First-principles data

The reaction Si-O + HCl → Si-Cl + H-O of one molecule with one Si-O bond in non-crystalline Si4O5N2 (average of 3 typical bonds) was studied in r2SCAN+rVV10 (remark: barely checked against measurements; a learned potential made the glass; probably about 0.2 eV too low, to judge by coupled cluster on molecules; many such bonds gave no path; at some sites the attacked bond doesn't fully break; at some sites a higher saddle may lie on the way), where its saddle-point energy (isolated molecule + pristine glass taken as zero) equals 1.66 eV and its reaction barrier measured from the molecule's most stable state beside the bond equals 1.25 eV.
Within rev-vdW-DF2 on r2SCAN+rVV10 geometries, the reaction Te-O + H2O → Te-OH + H-O of one molecule with one Te-O bond in non-crystalline TeO2 (for one 2.11 Å Te–O bond chosen for its low-energy transition state, attacked Te coordinated by 4 O, leaving O by 2 Te, Te–O–Te angle 125°) (remark: barely checked against measurements; a learned potential made the glass; other bonds change too; probably about 0.2 eV too low, to judge by coupled cluster on molecules) is found to have a saddle-point energy (isolated molecule + pristine glass taken as zero) of 0.07 eV and a reaction barrier measured from the molecule's most stable state beside the bond of 0.59 eV.
The reaction Hf-O + H2S → Hf-SH + H-O of one molecule with one Hf-O bond in non-crystalline HfSiO4 (average of 3 typical bonds) was studied in PBE0-D3(BJ) on r2SCAN+rVV10 geometries (remark: barely checked against measurements; a learned potential made the glass; probably about 0.2 eV too low, to judge by coupled cluster on molecules; the search is unsure in glasses with a metal; many such bonds gave no path; at some sites the attacked bond doesn't fully break; at some sites it includes a lasting rearrangement of the glass), where its saddle-point energy (isolated molecule + pristine glass taken as zero) equals 1.49 eV.
The reaction Si-Si + CH3OH → Si-OCH3 + H-Si of one molecule with one Si-Si bond in amorphous H12Si108 (a-Si:H, 10 at.% H) (one site selected for a low TS, d(Si–Si) = 2.47 Å, neighbors: 4 Si (attacked atom), 4 Si (leaving atom), angles to the bond at the leaving atom = 102°, 104°, 135°) was studied in r2SCAN+rVV10 (remark: barely checked against measurements; a learned potential made the glass; other bonds change too; some cells of the glass have a lower form; probably about 0.2 eV too low, to judge by coupled cluster on molecules; the highest of 3 saddles), where its saddle-point energy (isolated molecule + pristine glass taken as zero) equals 0.52 eV.
The reaction Si-CH3 + H2S → Si-SH + CH4 of one molecule with one Si-CH3 bond in amorphous organosilicate dielectric (SiCOH) containing one -CH3 group per silicon atom (simulated as Si22C22O33H66) (scissile bond of 1.84 Å chosen to give a low-energy transition structure, attacked Si center bearing 3 O and 1 C, departing C bearing 3 H and 1 Si, angled 111°, 111° and 112° from that bond) was studied in PBE0-D3(BJ) on r2SCAN+rVV10 geometries (remark: barely checked against measurements; the glass is a bond-switching model; probably about 0.2 eV too low, to judge by coupled cluster on molecules), where its saddle-point energy (isolated molecule + pristine glass taken as zero) equals 1.92 eV and its reaction barrier measured from the molecule's most stable state beside the bond equals 2.39 eV.
The reaction Ge-Se + HF → Ge-F + H-Se of one molecule with one Ge-Se bond in non-crystalline GeSe2 (for one 2.44 Å Ge–Se bond chosen for its low-energy transition state, attacked Ge coordinated by 2 Se, leaving Se by 2 Ge, Ge–Se–Ge angle 94°) was studied in r2SCAN+rVV10 (remark: barely checked against measurements; a learned potential made the glass; probably about 0.2 eV too low, to judge by coupled cluster on molecules; the attacked bond doesn't fully break), where its saddle-point energy (isolated molecule + pristine glass taken as zero) equals 0.39 eV and its reaction barrier measured from the molecule's most stable state beside the bond equals 0.79 eV.
Within r2SCAN on r2SCAN+rVV10 geometries, the reaction Si-O + H2S → Si-SH + H-O of one molecule with one Si-O bond in amorphous phosphosilicate with a 1:8 phosphorus-to-silicon atom ratio (represented by Si32P4O74) (average of 3 typical bonds) (remark: barely checked against measurements; the glass is a bond-switching model; probably about 0.2 eV too low, to judge by coupled cluster on molecules) is found to have a saddle-point energy (isolated molecule + pristine glass taken as zero) of 2.67 eV and a reaction barrier measured from the molecule's most stable state beside the bond of 2.00 eV.
Within rev-vdW-DF2//r2SCAN+rVV10, the etch step (*N)3Si(NH2) + HF(g) + H2O(g) → (*N)2SiF(NH2) + *NH + H2O(g) (HF breaking the Si-N back bond, with H2O as the proton's relay) on a-Si3N4 with 4.3 NH2/nm² and 4.3 NH/nm² (initial coordination shell of the reacting Si: 4 N at 1.72, 1.75, 1.77 and 1.77 Å, scissile bond 1.77 Å, supercell area 1.16 nm²) (remark: r2SCAN+rVV10 missed its lab check on barriers; a higher saddle may lie on the way; a lower path may exist; its edge-sharing tetrahedra may be unusually reactive; one patch of a glass that a learned potential made; one site of one small amorphous model; the surface is metastable, as it has a lower form) is found to have a transition-state energy minus the sum of the isolated reactant energies of 0.33 eV.